* clean Si(001)-2×1, reaction AlCl3(g) → AlCl2* + Cl* (dissociative adsorption; the two halves go to the two atoms of one dimer) at whichever two nearby dimer atoms give the lowest path (bare Si and bare Si), 2.36 nm² cell: r2SCAN+rVV10 Δμ⊥ of the cell (outward), products adsorbed relative to the surface before the step -0.24 e Å
* slab of Ge(110) whose top-layer atoms are each capped with one H, etch step (*Ge)(*GeH)2GeH + Br2(g) → (*GeH)2GeHBr + *GeBr (Br2 breaking the Ge-Ge back bond), 1.36 nm² surface cell: r2SCAN+rVV10 outward dipole difference per cell, μ<sub>final</sub> − μ<sub>initial</sub>, between the surfaces after and before the step, with any gaseous product desorbed -0.39 e Å